First-principles data

DFT (r2SCAN) run on GaRu4Ti3 in R-3m finished: volume per atom = 14 Å³/atom
DFT (r2SCAN) run on MnW5 in Cmmm finished: volume per atom = 15 Å³/atom